Simulation summary

Compound & Space group & System & Theory & Remark & Em in the (001) plane (w/o ZPE) [eV] & Migration energy Em within the (001) plane including r2SCAN ZPE [eV] \\
\hline
Ta₂N (tantalum nitride) & P3̄1m & diffusion of interstitial B, stable configuration: substitutional B on the N sublattice plus the ejected N atom & r²SCAN+rVV10 on rescaled r²SCAN geometries & not checked against measurements; the lowest interstitial has a host atom off its site, which may take a high barrier to reach; in the undisturbed crystal it would dissolve less, bind to vacancies more strongly and perhaps move faster; reaching this path from the most stable site may cost more & 3.01 & 2.97 \\